First-principles data

compound; space group; system; functional; result
orthorhombic VW3C4; Fmm2; -; DFT (PBEsol); "density of states within about 0.4 eV of the Fermi level 0.453 states/eV per atom; energy of mixing from VC and WC in the P-6m2 structure 4.618 meV/atom"
Ag2RhCl6; R-3; neutral O interstitial, 36-atom cell; DFT (PBEsol); density of states within about 0.4 eV of the Fermi level 0.698 states/eV per atom